mBEEF predicts that the (11-20) surface of MgPbSe2 [R3m] (12.0 Å film) has an electron affinity of 3.17 eV.
HSE06 gives a PbRb2O3(110) slab [Pnma] (7.9 Å film) an electron affinity of 1.99 eV.
PBEsol gives the (010) surface of CuBiO2 [C2/m] (3.6 Å film) an electron affinity of 3.01 eV.
PBEsol gives a Ra2AsI(11-20) slab [R-3m] (9.8 Å film) an electron affinity of 2.17 eV.